Simulation summary

Meep, on r2SCAN predicts that tetragonal TaW3Cu [P4/nmm, no. 129] (gap: HSE06, wavelength: 365, period: 100, width: 30, height: 150) has a wire-grid extinction ratio (ER) at λ = 365 nm of 39.5 dB and a transmission of the wire grid at 365 nm of 64 %.
r2SCAN meta-GGA gives monoclinic NdCrOS2 [C2/m, no. 12] (remark: 4f moments left out; the magnetic order is undecided) a net magnetization of 0.60 μ_B/atom.
r2SCAN meta-GGA predicts that cubic Si28BC31P4 [P-43m, no. 215] has a net magnetization of 0.00 μ_B/atom.
r2SCAN meta-GGA predicts that Sn2Ge3SiO12 [Cmm2] has a calculated energy band gap of 2.37 eV.
r2SCAN meta-GGA gives a (10-12)-oriented surface of trigonal Ca9In3O2 [P-3m1, no. 164] a work function Φ of 2.90 eV.
r2SCAN meta-GGA predicts that PtGe2 [Pnnm] has a density of 10.63 g/cc, an energy above the convex hull of competing phases of 16 meV atom⁻¹, a cohesive energy Ec of 4.79 eV/atom and a N(EF) of 0.34 per eV per atom.
r2SCAN meta-GGA gives hexagonal Hf2NbHgB4 [P-6m2, no. 187] (elements: Hf and Nb) a lowest E_f(Hf_Nb + Nb_Hf) of -0.17 eV.
r2SCAN meta-GGA predicts that rhombohedral TbBO3 [R-3c, no. 167] has a K0 of 151 GPa.
r2SCAN meta-GGA predicts that monoclinic YCo2Si2 [C2/m, no. 12] has a density of 6.00 g/cc, an energy above the convex hull of competing phases of 142 meV atom⁻¹, a cohesive energy Ec of 5.20 eV/atom and a N(EF) of 0.60 per eV per atom.
r2SCAN meta-GGA predicts that a (101)-oriented surface of tetragonal Mg4Pt3H4 [I4/mmm, no. 139] has a specific surface energy of 0.87 J/m².
r2SCAN+rVV10 gives monoclinic NaGaSb4 [Pc, no. 7] a cell volume per atom of 30.0 Å³ per atom.
r2SCAN meta-GGA predicts that Mo2ZnGa7 [R-3m] has an enthalpy of formation of -0.05 eV/atom.
r2SCAN+U predicts that Pb2FeTaO6 [R3] has a net magnetization of 0.00 μ_B/atom.
isotropic Eliashberg theory in r2SCAN gives Sc2Si3 [Fdd2] a superconducting transition temperature from isotropic Eliashberg theory of 0.2 K.
r2SCAN+rVV10 gives orthorhombic HgP2 [Pna2_1, no. 33] an enthalpy of formation of 0.00 eV/atom.
r2SCAN meta-GGA gives trigonal BeMoO4 [P3_121, no. 152] a density of 3.27 g/cc, an energy above the convex hull of competing phases of 4 meV atom⁻¹ and a cohesive energy Ec of 5.83 eV/atom.